Ge-substituted Al₃Ta(110) (Al-terminated, one Al → Ge, site depth 1.1 Å)
functional: r2SCAN+rVV10 on rescaled rev-vdW-DF2 geometries
remark: the same calculation in rev-vdW-DF2 missed its lab check on pure metals
Ge-for-Al substitution energy vs. solid germanium and aluminum: 0.27 eV
segregation energy relative to the equivalent site 4.0 Å below the surface (negative if this site is favored): -0.18 eV

dissociation of adsorbed PFO into adsorbed PF and O on Mo(110)
functional: harmonic transition-state theory on r2SCAN+rVV10//rev-vdW-DF2
remark: the same calculation in rev-vdW-DF2 missed its lab check on barriers
log10 of the forward rate constant in s⁻¹ at 200 °C: 8.1
log10 of the forward rate constant in s⁻¹ at 300 °C: 9.0
log10 of the forward rate constant in s⁻¹ at 400 °C: 9.6
log10 kb (s⁻¹ per site, unit coverages) at 300 °C: -4.9

bare α-Al2O3(0001), surface Al atom (bonded to 3 O, and to O of the adsorbate; 0.3 Å above the adsorbate-free surface's top heavy atom) beside intact adsorbed H2O, coverage 0.73 per nm²
functional: r2SCAN+rVV10
d_min(Al–O): 1.70 Å
d_max(Al–O): 1.72 Å
substrate–adsorbate bond distance d(Al–O): 1.93 Å

Zn_Al in CuAl₂(001) (θ phase, Al termination, depth 2.3 Å)
functional: RPBE on rescaled rev-vdW-DF2 geometries
remark: the same calculation in rev-vdW-DF2 missed its lab check on pure metals; run without spin, though it may be magnetic
Zn-for-Al substitution energy vs. solid zinc and aluminum: 0.24 eV
segregation energy relative to the equivalent site 4.7 Å below the surface (negative if this site is favored): 0.00 eV

O vacancy near the monoclinic-HfO₂(001)/amorphous-SiO₂ interface, 0.6 Å into the amorphous SiO2 from interface 1, at a site bonded to 1 Hf + 1 Si
functional: HSE
remark: one site in one model; this method missed its lab check
ε(0/-1) − E_VBM, a-SiO₂: 6.08 eV
CTL (0/-1) depth below the a-SiO₂ CBM: 1.39 eV

polar orthorhombic (Pca21) ZrO₂ with Ce on 6.25% of the cation sites, clamped to the polar phase's (001) plane at -3% biaxial strain, in its own lowest orientation, one quasi-random Zr30Ce2O64 cell
functional: r2SCAN+rVV10
effective coordination number around Ce: 6.6
average bond distance of Ce to its bonded neighbors: 2.253 Å
effective coordination number around Zr: 6.7
average bond distance of Zr to its bonded neighbors: 2.140 Å
effective coordination number around O: 3.4
average bond distance of O to its bonded neighbors: 2.143 Å

zinc-blende InP (F-43m), vacancy of P, in its lowest form at each charge
functional: DD-r2SCAN
relaxation volume ΔV_rel of the +1 charge state, Fermi energy at the valence band edge: -8.3 Å³
relaxation volume at charge +1, Fermi level at the bottom of the conduction band: 5.8 Å³
min. slope of formation energy vs. (001) biaxial tensile strain across orientational variants of the defect, q = +1, EF = VBM: 18 meV/%
largest (most positive) strain derivative of the formation energy among defect orientations, (001) biaxial tension, charge state +1, Fermi level at the valence band maximum: 65 meV/%
strain derivative of the defect formation energy for uniaxial stress along [110] (tensile strain positive), charge state +1, EF at the VBM, minimum over defect orientations: -6 meV/%
max. dE_f/dε over orientations (uniaxial stress ∥ [110], tensile ε > 0, q = +1, EF = E_VBM): 70 meV/%

amorphous InGaZnO4, Ga atom (neighbours O at 1.84, 1.86, 1.88 and 1.88 Å; nearest metal In at 2.93 Å; 2.84 Å from the defect) at interstitial H (charge +1; as a hydroxyl; nearest metals Ga at 2.5 Å, Zn at 2.5 Å, Zn at 2.7 Å, Ga at 2.7 Å and Ga at 2.8 Å)
functional: r²SCAN
remark: such values missed their lab check; a learned potential made the glass; includes a lasting rearrangement of the glass
⁷¹Ga QCC (C_Q): 18.7 MHz
asymmetry ηQ of the quadrupole coupling tensor: 0.46

threefold-coordinated Si atom with one dangling bond and three Si neighbours, near the interface between HfO₂ and Si(001), 0.6 Å into the Si from interface 1, the upper (001) face of Si against HfO2, total charge +1, reaction: among the atoms of Si-H + H on an anion, a step that breaks Si-H and O-H and forms Si-H and O-H
functional: HSE
remark: one path at one site in one model; a more direct path may be much lower; the end differs between HSE06 and r2SCAN; this method missed its lab check
reverse activation energy: 1.46 eV

NiSi2 (Fm-3m), randomly placed Ni atoms on Si sites, 12.1 per 100 lattice sites, or 18% of the Si sites, atoms at rest, averaged over directions
functional: PBEsol + Kubo-Greenwood
remark: not checked against measurements
electrical resistivity in the T → 0 limit: 65.4 uOhm cm
ρ_res/c (c = defect concentration): 5.4 μΩ cm per % of sites

gaseous SiMe2F2, name: difluorodimethylsilane
functional: binary-encounter-Bethe (BEB) theory on Hartree-Fock orbitals with an ωB97M-V threshold
remark: not checked against measurements
total ionization cross section at an incident electron energy of 100 eV: 9.59 Å²
total ionization cross section at an incident electron energy of 200 eV: 8.07 Å²
total ionization cross section at an incident electron energy of 500 eV: 4.97 Å²
total ionization cross section at an incident electron energy of 1000 eV: 3.08 Å²

organosilicate glass (SiCOH) with CH3/Si = 2/3 (Si₂₇C₁₈O₄₅H₅₄ model), one HF molecule
functional: transition-state theory on r2SCAN+rVV10
remark: not checked against measurements; the glass is a bond-switching model; may hold only below about 10^3 Pa; uncertain by an order of magnitude or more; a real film may be far more permeable; in some cells what the saddle joins is unconfirmed, or a lower path may be missing, or the top is approximate, as no saddle converged, or the gas only turns or shifts at the saddle, or one of the path's saddles is unconfirmed, so the barrier may be too low
log10 P (P in mol m⁻¹ s⁻¹ Pa⁻¹, dilute gas, 25 °C, median of 5 cells): -10.1